r2SCAN run on Sc2AsO2 [No. 139] finished: dip position in the reflection spectrum = 540 nm, reflectance at the dip = 9 %
r2SCAN run on intermetallic Ca2AuGa2 [No. 12] finished: dip position in the reflection spectrum = 390 nm, reflectance at the dip = 40 %
r2SCAN run on intermetallic CaMg3Rh2 [No. 191] finished: dip position in the reflection spectrum = 420 nm, reflectance at the dip = 48 %
r2SCAN+U run on copper palladium oxide CuPdO2 [No. 47] finished: dip position in the reflection spectrum = 390 nm, reflectance at the dip = 17 %